Formula  Space group  Theory  Result
La2MgAu4Ga3  P-4m2, tetragonal  r²SCAN  electrons per atom (filled shells, Ga 4s) 1.3; band centre from the Fermi level (filled shells, Ga 4s) -6.52 eV; electrons per atom (filled shells, Ga 4p) 2.5; band centre from the Fermi level (filled shells, Ga 4p) -2.80 eV
La2Mg6Ga3  P-62m, hexagonal  r²SCAN  electrons per atom (filled shells, Ga 4p) 3.2; band centre from the Fermi level (filled shells, Ga 4p) -1.59 eV